VSi₂C₃ [P3m1] by HSE => electronic density of states near the Fermi level (within about 0.2 eV) 0.087 states/eV per atom, electron spin polarization in an energy window around EF 99.59 %, C11 270.6 GPa, C12 284.5 GPa, C13 89.53 GPa, C33 466.9 GPa
Ni₂ZrMg [Fm3̄m], under +0.75% shear between [001] and [110] by PBEsol+SOC => electronic density of states near the Fermi level (within about 0.2 eV) 0.715 states/eV per atom, Fermi-surface average of vF 4.483 10⁵ m/s
Sn₂GaAg [P4/mmm] by r²SCAN => electronic density of states near the Fermi level (within about 0.2 eV) 0.375 states/eV per atom, Fermi-surface average of vF 10.03 10⁵ m/s, direction-averaged Drude plasma frequency 8.372 eV, in-plane Drude plasma frequency 9.165 eV, free-carrier plasma energy in the c direction 6.499 eV, directionally averaged resistivity–mean free path product 9.246 10⁻¹⁶ Ω m²
YFeAl2 [Cmcm] by r²SCAN => electronic density of states near the Fermi level (within about 0.2 eV) 0.560 states/eV per atom, electron spin polarization in an energy window around EF -35.28 %, maximum atom-resolved spin moment 2.421 μ_B
AlGa₃N₂Sb₂ [R3m] by r²SCAN => electronic density of states near the Fermi level (within about 0.2 eV) 0.269 states/eV per atom
GaSiSb [P-3m1] by r²SCAN+SOC => electronic density of states near the Fermi level (within about 0.2 eV) 0.032 states/eV per atom
Bi₃Sb₂Te [P3̄m1] by WC => electronic density of states near the Fermi level (within about 0.2 eV) 0.621 states/eV per atom
SnInMg₆ [P6̄m2] by r²SCAN => electronic density of states near the Fermi level (within about 0.2 eV) 0.344 states/eV per atom
AlGaCu₂Zr₂ [P6̄m2] by HISS => electronic density of states near the Fermi level (within about 0.2 eV) 0.519 states/eV per atom
Al₄NbZr [F4̄3m], (001) plane strained biaxially by +1%, remaining dimensions unchanged by MS0 => electronic density of states near the Fermi level (within about 0.2 eV) 0.370 states/eV per atom, E_strained − E_unstrained 3.172 meV atom⁻¹, average in-plane stress (σxx + σyy)/2 (tensile > 0) 3.108 GPa
AuNb₃ [Pm3̄n], (110) plane strained biaxially by +1%, remaining dimensions unchanged by vdW-DF3-opt2 => electronic density of states near the Fermi level (within about 0.2 eV) 1.456 states/eV per atom, E_strained − E_unstrained 4.478 meV atom⁻¹, average in-plane stress (σxx + σyy)/2 (tensile > 0) 4.038 GPa
PbSiCSn [R3m] by r²SCAN => electronic density of states near the Fermi level (within about 0.2 eV) 0.272 states/eV per atom, Fermi-surface average of vF 9.580 10⁵ m/s
Al₄Ta [R3̄m] by GGA-PBEsol => electronic density of states near the Fermi level (within about 0.2 eV) 0.493 states/eV per atom, direction-averaged Drude plasma frequency 6.478 eV, in-plane Drude plasma frequency 7.351 eV, free-carrier plasma energy in the c direction 4.219 eV, directionally averaged resistivity–mean free path product 9.324 10⁻¹⁶ Ω m², ρ0λ within the basal plane 7.566 10⁻¹⁶ Ω m²
MoP [P-6m2], +1.5% biaxial strain in the (0001) plane, other dimensions held by GGA-PBEsol => electronic density of states near the Fermi level (within about 0.2 eV) 0.423 states/eV per atom, Fermi-surface average of vF 5.840 10⁵ m/s, direction-averaged Drude plasma frequency 5.359 eV, in-plane Drude plasma frequency 5.100 eV, free-carrier plasma energy in the c direction 5.843 eV, directionally averaged resistivity–mean free path product 11.22 10⁻¹⁶ Ω m²
Au₂MgCa [P4/mmm], under +3.6% shear between [100] and [001] by HSE => electronic density of states near the Fermi level (within about 0.2 eV) 0.352 states/eV per atom, Fermi-surface average of vF 8.815 10⁵ m/s, E_strained − E_unstrained 2.116 meV atom⁻¹, τ_shear 0.921 GPa
GaCuRh₂ [Fm3̄m], lattice parameters set to Rh₂CuSn values by rev-vdW-DF2 => electronic density of states near the Fermi level (within about 0.2 eV) 1.227 states/eV per atom, Fermi-surface average of vF 2.951 10⁵ m/s